Formula	Space group	System	Method	Remark	Result
HfMoSn2Se8	C2/m, no. 12	-	r2SCAN+rVV10	-	cell parameter a 12.10 angstrom; lattice constant b 7.428 angstrom; c lattice constant 8.979 angstrom; density 6.307 g cm⁻³; mean nearest-neighbour distance 2.630 angstrom; β angle of the conventional unit cell 131.7 degrees
MgPdF6	R-3	-	HISS	-	theoretical E<sub>g</sub>^dir 5.291 eV
V<sub>3</sub>WTa<sub>2</sub>C<sub>6</sub>	C2/m	neutral point defect Va<sub>V</sub> (site 1 of 2), 24 atoms/cell	BLYP	-	N(E) within ~0.4 eV of E<sub>F</sub> 0.450 states/eV per atom
Co<sub>2</sub>NbTe<sub>3</sub>	P2<sub>1</sub>/m	-	HSE	-	N(E) within ~0.4 eV of E<sub>F</sub> 0.179 states/eV per atom; highest spin moment of any atom 1.976 μ_B
Ti<sub>2</sub>HfN<sub>2</sub>	Immm	(010) face, t<sub>film</sub> = 4.1 Å	HSE	-	electron work function 2.80 eV
Ni<sub>8</sub>Pt<sub>3</sub>Fe<sub>3</sub>Mn<sub>2</sub>	Pm	-	SOGGA	-	N(E) within ~0.4 eV of E<sub>F</sub> 0.991 states/eV per atom; near-E<sub>F</sub> spin polarization -20.38 %; highest spin moment of any atom 3.320 μ_B
Mo<sub>3</sub>Nb	Fm-3m	point defect Mn<sub>Mo</sub> (next to 8 Mo), 4.17% Mn doping	GGA-PBEsol	-	N(E) within ~0.4 eV of E<sub>F</sub> 0.554 states/eV per atom
Ca2RhIn8	P4/mmm	neutral In vacancy (site 3 of 3), 33-atom cell, from the pure elements	DFT-LDA	doubtful: it includes the strain energy of another functional's geometry	formation energy E<sub>f</sub> 1.41 eV